## MoTi, (001)-oriented film, around 10 Å thick, {211} surface in the parent cubic setting
PW91 results
work function Φ: 3.47 eV

## Heusler Ni2MnSn (Fm-3m), (110) surface, 8.6 Å film
PBE results
work function Φ: 4.40 eV

## tetragonal tantalum tetratelluride (TaTe4) (P4/mcc), (110) facet, 18.4 Å thin film
LDA results
work function Φ: 4.18 eV

## hexagonal SnFe3 (P63/mmc), (0001) facet, 8.5 Å thin film
PBEsol results
work function Φ: 4.64 eV